shorted capacitor of tetragonal (P42/nmc) HfO2 (100) between O-ended RuO2(100) electrodes, 8 cation planes thick, clamped to the polar phase's lattice, pseudocubic indices, fourfold axis in the plane along the polar phase's long axis, rutile RuO2 strained to fit the film, abrupt single-domain model by r²SCAN+rVV10 (remark: not checked against measurements) → electrode ε2 (lower principal value, matched to film, tensile +) -4.4 %, principal strain ε_max of the electrode constrained to the film lattice (negative if compressive) -1.7 %
zero-bias junction of FE HfO₂(001) (Pca2_1) with Hf-terminated HfN(111) on both sides, monodomain film of 8 cation layers, rocksalt HfN electrodes strained to the film lattice, sharp interfaces, P relative to cubic fluorite by r²SCAN+rVV10 (remark: not checked against measurements) → electrode ε2 (lower principal value, matched to film, tensile +) -5.8 %, principal strain ε_max of the electrode constrained to the film lattice (negative if compressive) -5.5 %
ZrN/Hf₀.₅Zr₀.₅O₂/ZrN capacitor (polar Pca2_1 (001) film, (110) electrodes, short-circuited), 8 cation monolayers, chemically ordered, rocksalt ZrN epitaxially strained to the ferroelectric, atomically sharp interfaces, monodomain, P referenced to the Fm-3m fluorite phase by r²SCAN+rVV10 (remark: not checked against measurements) → electrode ε2 (lower principal value, matched to film, tensile +) -6.4 %, principal strain ε_max of the electrode constrained to the film lattice (negative if compressive) -4.7 %
a shorted capacitor of tetragonal (P4mm) PbZr0.5Ti0.5O3 (001) between V(001) electrodes, 17 cation planes thick, ending in (Zr,Ti)O2, ordered alloy, bcc V strained to fit the film, abrupt single-domain model by r²SCAN+rVV10 (remark: not checked against measurements) → electrode ε2 (lower principal value, matched to film, tensile +) -5.3 %, principal strain ε_max of the electrode constrained to the film lattice (negative if compressive) -5.3 %
tetragonal P4mm PbTiO₃(001) ferroelectric capacitor with Fe(001) electrodes under short-circuit boundary conditions, TiO₂-terminated film of 17 cation planes, bcc Fe electrodes coherently strained to the film, sharp interfaces, monodomain by r²SCAN+rVV10 (remark: not checked against measurements) → electrode ε2 (lower principal value, matched to film, tensile +) -4.0 %, principal strain ε_max of the electrode constrained to the film lattice (negative if compressive) -4.0 %
shorted capacitor of tetragonal (P42/nmc) HfO2 (100) between O-ended IrO2(100) electrodes, 8 cation planes thick, clamped to the polar phase's lattice, pseudocubic indices, fourfold axis in the plane along the polar phase's long axis, rutile IrO2 strained to fit the film, abrupt single-domain model by r²SCAN+rVV10 (remark: not checked against measurements) → electrode ε2 (lower principal value, matched to film, tensile +) -5.1 %, principal strain ε_max of the electrode constrained to the film lattice (negative if compressive) -3.4 %